DFT results

| Crystal | Symmetry | Functional | Remark | net magnetic moment μ [μB/atom] |
|---|---|---|---|---|
| V2CdC | P63/mmc | r2SCAN | the magnetic order is undecided | 0.1 |